{"formula": "In3GaAl6As6Sb4", "sg": "C2", "case": "+2% uniaxial deformation along [100], cell otherwise fixed", "xc": "DFT-PBEsol", "conduction-band effective mass [m₀]": 0.05}